DFT results

* a-Al2O3 (7.2 OH/nm²), reaction Mo(CO)6 → Mo(CO)5* + CO at a full inhibitor layer of (dimethylamino)trimethylsilane (bound by SiMe3(NMe2) + H* → SiC3H9* + C2H7N; 2.7 per nm²), less one molecule per cell,, surface cell area 1.11 nm²: optB88-vdW//r2SCAN+rVV10 (remark: not checked against measurements; one patch of a glass that a learned potential made; the slab has a lower form) E_TS relative to the separated reactants 0.39 eV, activation energy E_a referenced to the adsorbed state 1.24 eV, E(adsorbed products) − E(separated reactants) -0.49 eV, E(separated products) − E(separated reactants) -0.11 eV
* Mo(110)-(2×1) with 0.5 ML of O in threefold hollow sites, surface Mo atom (bonded to 2 O and 10 Mo, and to N of the adsorbate; 0.9 Å below the adsorbate-free surface's top heavy atom) beside intact adsorbed NMe3, areal coverage of 0.89 per square nanometer: RPBE ΔSCF on r2SCAN+rVV10 geometries (remark: its lab check passed, but had no case like this) BE(Mo 3d5/2) relative to the Fermi edge with single-line experimental calibration 228.34 eV, molybdenum 3d5/2 core-electron binding energy shift (ΔCEBE) from the same level in the substrate 0.45 eV